cubic Co2Ta in No. 227, point defect Cr_Co, 1 out of 16 | r2SCAN (remark: doubtful) | energy of substitution: 0.42 eV
tetragonal Zn4CdO5 in No. 119, point defect Cu_Zn (site 1 of 2), 1 out of 20 | r2SCAN | energy of substitution: 2.50 eV
rhombohedral In3Te4 in No. 166, point defect B_Te (3-fold site), 1 out of 16 | OFR2 (remark: doubtful: it includes the strain energy of another functional's geometry) | energy of substitution: 3.30 eV
Ga5AlP3As3 in P3m1, Sn substituting for Ga (site 1 of 5), 1 in 15 | HSE06 (remark: doubtful) | energy of substitution: 2.14 eV
orthorhombic Bi2Ca2O7 in No. 74, point defect Ge_Bi (site 2 of 2), 1 out of 8 | HSE06 | energy of substitution: -1.02 eV
MgRuRhSi in F-43m, Ga substituting for Si, 1 in 8 | HSE06 | energy of substitution: 0.96 eV
vacancy-ordered double perovskite rubidium hafnium chloride in No. 225, point defect Sc_Hf, 1 out of 4 | r2SCAN (remark: doubtful) | energy of substitution: 2.13 eV
Ga6AsSb5 in R3, Al substituting for Ga (site 4 of 4), 1 in 12 | SevenNet-0 (machine-learned potential) | energy of substitution: -0.12 eV
B2 iron monosilicide, point defect Ta_Fe, 1 out of 16 | optB88-vdW (remark: doubtful: it includes the strain energy of another functional's geometry) | energy of substitution: 2.73 eV
γ-titanium aluminide, point defect Gd_Ti, 1 out of 16 | PBEsol | energy of substitution: 0.96 eV
Ti2ZrHfS8, point defect Sn_Ti in a sheet, 1 out of 6 | PET-MAD-S 1.6 (machine-learned potential) | energy of substitution: 3.20 eV
tetragonal Cu2MgGeTe4 in No. 121, point defect Cd_Cu, 1 out of 8 | PBEsol | energy of substitution: -0.06 eV
β-GaCo, point defect Be_Co, 1 out of 16 | PET-OMat-S (machine-learned potential) | energy of substitution: 1.21 eV
tetragonal CdCuAgSiTe4 in No. 82, point defect Ga_Cd, 1 out of 5 | PBEsol (remark: doubtful) | energy of substitution: 0.59 eV
cubic NiAuSb in No. 216, point defect Hg_Au, 1 out of 8 | PET-OMat-S (machine-learned potential) | energy of substitution: 0.40 eV
TaNbP2 in C2, Hf substituting for Ta (site 2 of 2), 1 in 9 | PBEsol | energy of substitution: -0.33 eV
PdSe2 in Pa-3, Cd substituting for Pd, 1 in 8 | rVV10+SOC | energy of substitution: 0.01 eV
cubic Al3MnBa in No. 221, point defect La_Ba, 1 out of 8 | LDA (remark: doubtful: it includes the strain energy of another functional's geometry) | energy of substitution: -0.63 eV
orthorhombic Al5GaAs3Sb3 in No. 25, point defect Si_Sb (site 1 of 3), 1 out of 6 | TM (remark: doubtful: it includes the strain energy of another functional's geometry) | energy of substitution: 0.91 eV
Cd6HgSeTe6 in R3m, Br substituting for Te (site 4 of 6), 1 in 18 | r2SCAN | energy of substitution: 0.12 eV
monoclinic Li3H3N2 in No. 6, point defect O_N (4-fold site), 1 out of 8 | vdW-DF2 (remark: doubtful: it includes the strain energy of another functional's geometry) | energy of substitution: -0.14 eV
trigonal Cr2MnSrO8 in No. 147, vanadium at the chromium position, 1 out of 6 | PBEsol (remark: not the ground state) | energy of substitution: -1.71 eV
rhombohedral GeBi2Te4 in No. 166, point defect Zr_Bi, 1 out of 8 | PET-OMAD-S (machine-learned potential) (remark: doubtful: it includes the strain energy of another functional's geometry) | energy of substitution: -1.31 eV
orthorhombic AlCuSSe in No. 24, point defect Ge_Al, 1 out of 8 | PBEsol | energy of substitution: 2.36 eV
rhombohedral SnSi5C6 in No. 146, point defect N_C (site 2 of 4), 1 out of 24 | SCAN (remark: doubtful: it includes the strain energy of another functional's geometry) | energy of substitution: 0.82 eV
monoclinic Zn2Pt7Ca3 in No. 12, point defect Al_Zn, 1 out of 6 | r2SCAN | energy of substitution: -0.96 eV
tetragonal In4CuMg in No. 140, point defect Cd_Mg, 1 out of 4 | optB88-vdW (remark: doubtful: it includes the strain energy of another functional's geometry) | energy of substitution: 0.31 eV
SnGe in R3m, Ga substituting for Sn (site 1 of 4), 1 in 16 | PET-OMat-S (machine-learned potential) | energy of substitution: -0.02 eV
orthorhombic Ba4SeTe3 in No. 47, point defect Sb_Te (site 2 of 2), 1 out of 12 | PBEsol | energy of substitution: 2.51 eV
Ca6Sn2NS in Fm-3m, Al substituting for Sn, 1 in 8 | PBEsol (remark: doubtful) | energy of substitution: 1.91 eV
hexagonal scandium monotelluride in No. 194, point defect Br_Te (site 2 of 2), 1 out of 16 | PBEsol | energy of substitution: 0.70 eV
LaPt4Ag in F-43m, Cu substituting for Pt, 1 in 16 | r2SCAN+rVV10 (remark: doubtful) | energy of substitution: 0.62 eV